First-principles data

At the derived from HSE06, and from the study of doping limits (r²SCAN+rVV10, against HSE06's band edges) level, RbYTe2 in P63/mmc shows a separation of the n-type and p-type Fermi-level pinning energies of 3.62 eV.

At the derived from HSE06, and from the study of doping limits (r²SCAN+rVV10, against HSE06's band edges) level, Zn₂Sn₂Sb₃As in C2, no. 5 shows a separation of the n-type and p-type Fermi-level pinning energies of 0.97 eV.

At the derived from HSE06, and from the study of doping limits (r²SCAN, against HSE06's band edges) level, Cu₂CdSiS₄ in I-42m, no. 121 shows a separation of the n-type and p-type Fermi-level pinning energies of 1.23 eV.

At the derived from HSE06, and from the study of doping limits (r²SCAN, against HSE06's band edges) level, ZrGe₂O₆ in P-31m, no. 162 shows a separation of the n-type and p-type Fermi-level pinning energies of 3.01 eV.

According to derived from HSE06, and from the study of doping limits (r²SCAN, against HSE06's band edges), CuGa₃P₂Se₂ in P-4m2, no. 115 has a separation of the n-type and p-type Fermi-level pinning energies of 0.91 eV.

At the derived from HSE06, and from the study of doping limits (r²SCAN+rVV10, against HSE06's band edges) level, Cd₄ZnSe₅ in R3m, no. 160 shows a separation of the n-type and p-type Fermi-level pinning energies of 2.45 eV.

At the derived from HSE06, and from the study of doping limits (r²SCAN+rVV10, against HSE06's band edges) level, stannite Cu₂ZnSiTe₄ shows a separation of the n-type and p-type Fermi-level pinning energies of 0.47 eV.

According to derived from HSE06, and from the study of doping limits (r²SCAN+rVV10, against HSE06's band edges), CdZn₃Te₄ in P-43m, no. 215 has a separation of the n-type and p-type Fermi-level pinning energies of 2.29 eV.

According to derived from HSE06, and from the study of doping limits (r²SCAN, against HSE06's band edges), phenacite-type Ge₃N₄ has a separation of the n-type and p-type Fermi-level pinning energies of 3.87 eV.

At the derived from HSE06, and from the study of doping limits (r²SCAN, against HSE06's band edges) level, GaAl2N3 in Cmc21 shows a separation of the n-type and p-type Fermi-level pinning energies of 4.59 eV.

According to derived from HSE06, and from the study of doping limits (r²SCAN+rVV10, against HSE06's band edges), Ba2Sr2As2O in I4/mmm has a separation of the n-type and p-type Fermi-level pinning energies of 2.79 eV.

According to derived from HSE06, and from the study of doping limits (r²SCAN+rVV10, against HSE06's band edges), zinc-blende InSb in F-43m, no. 216 has a separation of the n-type and p-type Fermi-level pinning energies of 1.89 eV.

At the derived from HSE06, and from the study of doping limits (r²SCAN, against HSE06's band edges) level, Zn₂SnGeAs₄ in I-4, no. 82 shows a separation of the n-type and p-type Fermi-level pinning energies of 1.24 eV.

At the derived from HSE06, and from the study of doping limits (r²SCAN+rVV10, against HSE06's band edges) level, Zn₂Si₂SbAs₃ in C2, no. 5 shows a separation of the n-type and p-type Fermi-level pinning energies of 1.23 eV.

At the derived from HSE06, and from the study of doping limits (r²SCAN+rVV10, against HSE06's band edges) level, Ag2CdSiTe4 in I-4 shows a separation of the n-type and p-type Fermi-level pinning energies of 0.52 eV.